A neutral vacancy on the Sb sublattice (next to 2 S and 4 Te) in a sheet of ordered Sb₂S₀.₅Te₂.₅ (40-site supercell) was studied in LDA, where its E_vac − EF equals 4.51 eV.

a (001)-oriented Rh₄Pd surface (Immm) (13.5 Å thick) was studied in r2SCAN+D3(BJ), where its E_vac − EF equals 4.78 eV.

a (11-20)-oriented WRuNiSi₃ surface (R3m) (5.8 Å thick) was studied in LDA, where its E_vac − EF equals 4.92 eV.

a (100)-oriented WPtCu surface (P4/nmm) (6.9 Å thick) was studied in LDA, where its E_vac − EF equals 5.01 eV.

The (110) surface of AgIn5 (P4/mmm) (9.2 Å film) was studied in rMS-RPBEl, where its E_vac − EF equals 3.86 eV.

a (100)-oriented SrSnS₂ surface (Pmn2₁) (6.2 Å thick) was studied in WC (remark: doubtful), where its E_vac − EF equals 3.40 eV.

Within WC, the (010) surface of Ti3Ru3Ni2Al2 (Amm2) (4.1 Å film) is found to have an E_vac − EF of 4.08 eV.

a (100)-oriented BaPtIn₃ surface (P4/nmm) (9.6 Å thick) was studied in vdW-DF3-opt1, where its E_vac − EF equals 3.74 eV.

a (11-20)-oriented YScPd₂Ga₂ surface (P-3m1) (4.4 Å thick) was studied in r2SCAN, where its E_vac − EF equals 4.18 eV.

a (10-10)-oriented Ca₃PtAl₃Sn₂ surface (P-62m) (6.3 Å thick) was studied in HISS+SOC, where its E_vac − EF equals 3.65 eV.

a (11-20)-oriented NbW₂AlN₄ surface (P3m1) (7.5 Å thick) was studied in v2-sregTM, where its E_vac − EF equals 3.74 eV.

Within r2SCAN+rVV10, a (110)-oriented MgRuCoSi surface (F-43m) (6.2 Å thick) is found to have an E_vac − EF of 4.32 eV.

Within HSE06+D3(BJ), a sheet of NbTi2Mo2S10 (Cm) (2 layers) is found to have an E_vac − EF of 6.19 eV.

a (110)-oriented MgScNi surface (P4/mmm) (6.7 Å thick) was studied in r2SCAN, where its E_vac − EF equals 3.62 eV.

Within r2SCAN+SOC, a (111)-oriented Ag₃Te surface (Pm-3m) (9.8 Å thick) is found to have an E_vac − EF of 4.50 eV.

Within PBEsol, a (110)-oriented RuRhPt₂Al₄ surface (P4mm) (8.7 Å thick) is found to have an E_vac − EF of 4.86 eV.

a (0001)-oriented Mg₄Cu₂Zn surface (R-3m) (21.1 Å thick) was studied in PBEsol, where its E_vac − EF equals 3.35 eV.

Within HISS, a (010)-oriented TaW₃ surface (Immm) (4.5 Å thick) is found to have an E_vac − EF of 4.83 eV.

The (001) surface of YNi4Sn6 (I-42m) (9.3 Å film) was studied in HSE06, where its E_vac − EF equals 4.63 eV.

a (10-10)-oriented ZrCuAl surface (P-62m) (17.0 Å thick) was studied in HSEsol, where its E_vac − EF equals 3.53 eV.

Within HSE12s, a (110)-oriented Ti₂Pt₂GaSb surface (I-42d) (6.4 Å thick) is found to have an E_vac − EF of 4.22 eV.

Within LDA, a film with its surfaces parallel to the (001) planes of Ir₂O₂F₃ (slab thickness of about 11 Å, indexed in the ordered cell, F atoms nearest the surface replaced with Cl) is found to have an E_vac − EF of 6.35 eV.

Within r2SCAN, a (100)-oriented Tc₂P₃ surface (C2/m) (20.4 Å thick) is found to have an E_vac − EF of 5.23 eV.

The (100) surface of MnPt7Si2 (I4/mmm) (7.9 Å film) was studied in r2SCAN (remark: not the ground state), where its E_vac − EF equals 5.07 eV.

Within r2SCAN+SOC, a (100)-oriented Ag₂ZnIn surface (I4/mmm) (4.1 Å thick) (remark: doubtful) is found to have an E_vac − EF of 3.97 eV.

Within rev-vdW-DF2, the (110) surface of Nb4VIr5 (P4/mmm) (6.0 Å film) is found to have an E_vac − EF of 4.81 eV.

a (10-10)-oriented HfMn₂ surface (P6₃/mmc) (12.6 Å thick) was studied in r2SCAN (remark: doubtful: the cell isn't fully relaxed), where its E_vac − EF equals 3.79 eV.

Within HSEsol, a (101)-oriented Y₅PdIn₄ surface (P4/mmm) (6.9 Å thick) is found to have an E_vac − EF of 3.68 eV.

Within PBEsol, a (110)-oriented Mn₂FeGa surface (Fm-3m) (4.1 Å thick) is found to have an E_vac − EF of 4.63 eV.

Within BLYP, a (11-20)-oriented Ru₂Co surface (P-6m2) (4.0 Å thick) is found to have an E_vac − EF of 3.77 eV.

A film with its surfaces parallel to the (101) planes of Ru₂PtAl₃ (parent-cubic {310} orientation, thickness of about 11 Å, with replacement of the outermost aluminum by copper) was studied in HSE06, where its E_vac − EF equals 4.36 eV.

The (101) surface of Ti3FeIr2 (P4/mmm) (11.2 Å film) was studied in r2SCAN, where its E_vac − EF equals 3.60 eV.